According to HSE12s, Al₅CoRu₅Nb (space group I4̄m2) has a theoretical bandgap of 0.00 eV.
According to PBEsol, Ag₁₀Te₄SeS (space group C2) (external pressure of 6 GPa) has a volume per atom of 21.2 Å3/atom.